## a-InGaZnO4 model prepared by cooling at 3 K/ps, O atom (bonded to 2 In and 2 Zn; to 1 In and 2 Zn without the defect; 4.00 Å from the defect) at an O vacancy (charge 0; the missing O was bonded to 2 Ga and 1 Zn; nearest metals Ga at 1.4 Å, Zn at 1.4 Å, Ga at 2.1 Å, Zn at 3.5 Å and Zn at 3.6 Å)
HSE06 on r²SCAN geometries results
remark: such values missed their lab check; a learned potential made the glass
quadrupole coupling C_Q of ¹⁷O: -2.15 MHz

## amorphous 10:1:1 indium-gallium-zinc oxide, O atom (bonded to 3 In and 1 Ga; 2.69 Å from the defect) at an O vacancy holding two H (charge 0; as two H on metals; the missing O was bonded to 2 In, 1 Ga and 1 Zn; nearest metals Ga at 2.2 Å, Zn at 2.2 Å, In at 2.2 Å, In at 2.3 Å and In at 3.6 Å)
HSE06 on r²SCAN geometries results
remark: such values missed their lab check; a learned potential made the glass
quadrupole coupling C_Q of ¹⁷O: 2.87 MHz

## amorphous In-Ga-Zn oxide (In:Ga:Zn = 2:1:1), O atom (of a hydroxyl; neighbours Zn at 1.97 Å (which has 4 O), In at 2.23 Å (6 O), In at 2.30 Å (5 O); H at 0.987 Å; 0.99 Å from the defect) at interstitial H (charge -1; as a hydroxyl; nearest metals Zn at 2.5 Å, Ga at 2.8 Å, In at 2.8 Å, In at 3.0 Å and In at 3.0 Å)
HSE06 on r²SCAN geometries results
remark: such values missed their lab check; a learned potential made the glass; it may ionize in a larger cell; metals trap two of the electrons, and in HSE06 such forms are almost never as stable as charge +1
quadrupole coupling C_Q of ¹⁷O: -5.66 MHz
field-gradient asymmetry η: 0.09

## amorphous In-Ga-Zn oxide (In:Ga:Zn = 1:1:2), O atom (bonded to 1 In, 1 Ga and 1 Zn; 3.13 Å from the defect) at an O vacancy (charge 0; the missing O was bonded to 1 Ga and 2 Zn; nearest metals Ga at 1.5 Å, Zn at 1.6 Å, Zn at 1.7 Å, Zn at 3.2 Å and Ga at 3.3 Å)
HSE06 on r²SCAN geometries results
remark: such values missed their lab check; a learned potential made the glass
quadrupole coupling C_Q of ¹⁷O: 5.92 MHz